Computed values

diamond-cubic Ge [Fd-3m] / AM05 / density of states within about 0.4 eV of the Fermi level 0.037 states/eV per atom